Calculated properties

We ran N12 on rhombohedral In₂Ga₃As₃Sb₂ (R3m) and found that its formation energy per atom is -0.15 eV atom⁻¹.
When rhombohedral MgCdZn₃Te₅ (R3m) is calculated with SevenNet-0 (machine-learned potential), the formation energy per atom is -0.56 eV atom⁻¹.
We ran WC on trigonal ScLaAl₂Si₂ (P3̄m1) and found that its formation energy per atom is -0.58 eV atom⁻¹.
We ran PET-MAD-S 1.6 (machine-learned potential) on tetragonal KMgP (P4/nmm) and found that its formation energy per atom is -0.82 eV atom⁻¹.
When monoclinic ScTeBr (C2/m) is calculated with rVV10, the formation energy per atom is -1.44 eV atom⁻¹.
When monoclinic Li₂ZnSnSTe₃ (Cm) is calculated with optB88-vdW, the formation energy per atom is -0.73 eV atom⁻¹.
We ran RPA@r²SCAN on tetragonal Ir₃Ga₂Al (P4/mmm) and found that its formation energy per atom is -0.62 eV atom⁻¹.
When orthorhombic Zr₂CN (Pmmn) is calculated with DFT-r2SCAN, the formation energy per atom is -1.56 eV atom⁻¹.
We ran r²SCAN-L on trigonal TiMo₂Si₂C₅ (P3m1) and found that its formation energy per atom is 0.03 eV atom⁻¹.
We ran GAM on hexagonal ZrPd₂Sn (P6₃/mmc) and found that its formation energy per atom is -0.57 eV atom⁻¹.
We ran AM05 on Ti3W2Si2C7 (R3m) (remark: doubtful: it includes the strain energy of another functional's geometry) and found that its formation energy per atom is 0.14 eV atom⁻¹.
When monoclinic Tl₂PbI₂Cl₂ (Cm) is calculated with DFT-PBEsol, the formation energy per atom is -0.89 eV atom⁻¹.
When rhombohedral HgCd₃S₂Se₂ (R3m) is calculated with DFT-HSE06, the formation energy per atom is -0.47 eV atom⁻¹.
When trigonal BiSF (P3m1) is calculated with RPA@r²SCAN, the formation energy per atom is -1.30 eV atom⁻¹.
We ran DFT-PBEsol on monoclinic Cs₅H₃F₂ (C2/m) and found that its formation energy per atom is -1.18 eV atom⁻¹.
When trigonal Cd₃HgSn₄Se₄ (P3m1) is calculated with DFT (LDA) (remark: doubtful: it includes the strain energy of another functional's geometry), the formation energy per atom is -0.22 eV atom⁻¹.
When monoclinic BiSbSeTe₂ (P2/m) is calculated with DFT (LDA), the formation energy per atom is -0.23 eV atom⁻¹.
We ran TM on Zr4PdHg (P4/mmm) and found that its formation energy per atom is -0.34 eV atom⁻¹.
We ran DFT-PBEsol on TiFe4Pd (F-43m) (remark: doubtful) and found that its formation energy per atom is -0.19 eV atom⁻¹.
We ran DFT-PBEsol on rhombohedral PbLaZnNbO₆ (R3) and found that its formation energy per atom is -2.39 eV atom⁻¹.
When KBiF4 (P4/mmm) is calculated with DFT (LDA), the formation energy per atom is -2.90 eV atom⁻¹.
We ran DFT-r2SCAN on cubic Mo₆IrPt (Pm3̄) and found that its formation energy per atom is -0.09 eV atom⁻¹.
When tetragonal strontium sulphate (I4₁/amd) is calculated with DFT (LDA), the formation energy per atom is -2.57 eV atom⁻¹. In experiments on SrSO4 (celestite, Pnma), the formation enthalpy is -1453.2 kJ/mol (298 K).
We ran TPSS on AuGeSb (P213) (remark: doubtful: it includes the strain energy of another functional's geometry) and found that its formation energy per atom is 0.00 eV atom⁻¹.